Simulation summary

AuLaO₃ (Ama2, no. 40), lattice fixed to that of LaCuO₃
functional: DFT-PBEsol
average distance from each atom to its closest neighbor: 2.036 Å
mean bond length between the Au site and its 4 nearest neighbours: 1.965 Å

AlSiTe₃ (C2/m, no. 12), lattice fixed to that of InSiTe₃
functional: r2SCAN+D3(BJ)
average distance from each atom to its closest neighbor: 2.561 Å
mean bond length between the Al site and its 6 nearest neighbours: 2.882 Å

GaB₃N₂P₂, 2D sheet, ΔL/L0 = +2% along the in-plane direction orthogonal to a shortest lattice vector, other dimensions clamped
functional: DFT-HSE06
average distance from each atom to its closest neighbor: 1.619 Å
thickness between the outermost atoms: 3.319 Å
shortest N–X distance (X in the first shell): 1.377 Å
maximum first-shell N–neighbour separation r_max: 1.429 Å

FeTlCl₆ (R-3, no. 148), spiral magnetic structure, 120° turn angle
functional: DFT-PBEsol
average distance from each atom to its closest neighbor: 2.395 Å

Au₅HfY₄ (P4/mmm, no. 123), lattice fixed to that of Y₄HfRh₅
functional: DFT-r2SCAN
average distance from each atom to its closest neighbor: 2.909 Å
average distance from the Au site to its first coordination shell: 3.101 Å

orthorhombic perovskite BTO, +4.5% [010]/[100] shear strain
functional: DFT-HSE06
average distance from each atom to its closest neighbor: 2.042 Å
shortest Ba–X distance (X in the first shell): 2.734 Å
maximum first-shell Ba–neighbour separation r_max: 2.994 Å

Ag₃AuSr₄ (Pmm2, no. 25), lattice fixed to that of Sr₄AuZn₃
functional: DFT-r2SCAN
average distance from each atom to its closest neighbor: 3.079 Å
mean bond length between the Ag site and its 2 nearest neighbours: 2.830 Å

HfSc₂BaO₆ (P4/mmm, no. 123), lattice fixed to that of BaAl₂HfO₆
functional: DFT-r2SCAN
average distance from each atom to its closest neighbor: 2.003 Å
mean bond length between the Sc site and its 6 nearest neighbours: 1.891 Å

Zn₃HgMgS₅ (Imm2, no. 44), lattice fixed to that of MgHgZn₃Se₅
functional: DFT-HSE06
average distance from each atom to its closest neighbor: 2.505 Å
mean bond length between the S site and its 4 nearest neighbours: 2.532 Å

Sn6SSeTe4 (Cm), on the lattice of Zn6SSeTe4
functional: DFT-PBEsol
average distance from each atom to its closest neighbor: 2.788 Å
average distance from the Sn site to its first coordination shell: 2.899 Å

Lu₅SbBi₄ (I4/m, no. 87), lattice fixed to that of Y₅SbBi₄
functional: DFT-r2SCAN
average distance from each atom to its closest neighbor: 3.129 Å
mean bond length between the Lu site and its 6 nearest neighbours: 3.149 Å

AlAsSSe3 (P1), +1.6% uniaxial strain along [010], other dimensions held
functional: DFT-HSE06
average distance from each atom to its closest neighbor: 2.274 Å
shortest As–X distance (X in the first shell): 2.190 Å
maximum first-shell As–neighbour separation r_max: 2.333 Å

Sn2SSe (R3m), on the lattice of Ge2SSe
functional: rVV10
average distance from each atom to its closest neighbor: 2.753 Å
mean bond length between the Sn site and its 3 nearest neighbours: 2.753 Å

Ga₃B₃As₄Bi₂ (P3m1, no. 156), uniaxial [11-20] strain of +4.5%, laterally clamped
functional: DFT-r2SCAN
average distance from each atom to its closest neighbor: 2.280 Å
shortest Ga–X distance (X in the first shell): 2.420 Å

Ga₄CoMn₃ (P4/mmm, no. 123), +2% equibiaxial strain in (110), other strain components zero
functional: DFT-PBEsol
average distance from each atom to its closest neighbor: 2.573 Å
shortest Ga–X distance (X in the first shell): 2.479 Å
maximum first-shell Ga–neighbour separation r_max: 2.750 Å

TiRhCoPb (R3m), on the lattice of TiRhCoSn
functional: DFT-PBEsol
average distance from each atom to its closest neighbor: 2.654 Å
mean bond length between the Pb site and its 8 nearest neighbours: 2.667 Å

nitrogen (R-3c, no. 167)
functional: HSE06+D3
average distance from each atom to its closest neighbor: 1.102 Å
shortest N–X distance (X in the first shell): 1.101 Å
maximum first-shell N–neighbour separation r_max: 1.102 Å

AsTe₂ (C2/m, no. 12), uniaxial [100] strain of -3%, laterally clamped
functional: rev-vdW-DF2
average distance from each atom to its closest neighbor: 2.714 Å
shortest Te–X distance (X in the first shell): 2.672 Å
maximum first-shell Te–neighbour separation r_max: 2.942 Å

Nb₅Te₄ (I4/m, no. 87), +1% equibiaxial strain in (001), other strain components zero
functional: DFT-r2SCAN
average distance from each atom to its closest neighbor: 2.827 Å
shortest Nb–X distance (X in the first shell): 2.811 Å
maximum first-shell Nb–neighbour separation r_max: 3.037 Å

CoCuMo (P2₁/m, no. 11), lattice fixed to that of MoIrCo
functional: DFT-PBEsol
average distance from each atom to its closest neighbor: 2.496 Å
mean bond length between the Cu site and its 12 nearest neighbours: 2.645 Å

FeMn3Ni3 (R3m), +1.6% uniaxial strain along [0001], other dimensions held
functional: DFT-r2SCAN
average distance from each atom to its closest neighbor: 2.405 Å
shortest Fe–X distance (X in the first shell): 2.364 Å
maximum first-shell Fe–neighbour separation r_max: 2.526 Å

Sn₅AuIr₄ (P4/mmm, no. 123), lattice fixed to that of Co₄AuSn₅
functional: DFT-PBEsol
average distance from each atom to its closest neighbor: 2.749 Å
average distance from the Ir site to its first coordination shell: 2.905 Å

theta-tantalum nitride, +2.25% [1-100]/[11-20] shear strain
functional: DFT-r2SCAN
average distance from each atom to its closest neighbor: 2.215 Å
shortest Ta–X distance (X in the first shell): 2.215 Å
maximum first-shell Ta–neighbour separation r_max: 2.237 Å

VCa₂O₄ (I4/mmm, no. 139), lattice fixed to that of Sr₂VO₄
functional: DFT-r2SCAN
average distance from each atom to its closest neighbor: 2.093 Å
mean bond length between the Ca site and its 9 nearest neighbours: 2.657 Å

Pb₄PdPtCa₂ (Amm2, no. 38), lattice fixed to that of Ba₂PtPdPb₄
functional: DFT-r2SCAN
average distance from each atom to its closest neighbor: 2.989 Å
mean bond length between the Ca site and its 13 nearest neighbours: 3.699 Å

Cu₅Co (P2/m, no. 10), lattice fixed to that of AlCu₅
functional: DFT-PBEsol
average distance from each atom to its closest neighbor: 2.527 Å
mean bond length between the Co site and its 12 nearest neighbours: 2.554 Å

C₇H₈Te (P2₁, no. 4), lattice fixed to that of C₇H₈Se
functional: r2SCAN+D3(BJ)
average distance from each atom to its closest neighbor: 1.177 Å
average distance from the Te site to its first coordination shell: 1.670 Å

AlRe₈Ti₃ (P3m1, no. 156), +3% equibiaxial strain in (0001), other strain components zero
functional: DFT-r2SCAN
average distance from each atom to its closest neighbor: 2.703 Å
shortest Al–X distance (X in the first shell): 3.008 Å
maximum first-shell Al–neighbour separation r_max: 3.229 Å

In₄AsSb₃ (I-42m, no. 121), lattice fixed to that of Ga₄AsSb₃
functional: DFT-r2SCAN
average distance from each atom to its closest neighbor: 2.548 Å
mean bond length between the In site and its 4 nearest neighbours: 2.607 Å

Hf2Si (I4/mcm), +3% uniaxial strain along [100], other dimensions held
functional: DFT-r2SCAN
average distance from each atom to its closest neighbor: 2.735 Å
shortest Si–X distance (X in the first shell): 2.584 Å
maximum first-shell Si–neighbour separation r_max: 2.833 Å

VCr2Mn3 (P4/mmm), +1.12% shear strain between [001] and [110]
functional: DFT-r2SCAN
average distance from each atom to its closest neighbor: 2.419 Å
shortest Mn–X distance (X in the first shell): 2.414 Å
maximum first-shell Mn–neighbour separation r_max: 2.468 Å

white tin (tin), +2.25% [110]/[001] shear strain
functional: DFT-r2SCAN
average distance from each atom to its closest neighbor: 3.035 Å
shortest Sn–X distance (X in the first shell): 3.035 Å
maximum first-shell Sn–neighbour separation r_max: 3.216 Å